DFT results

Ga3Sr2Ge4 in Cmce by DFT (r2SCAN) -> states at the Fermi level 0.32 per eV per atom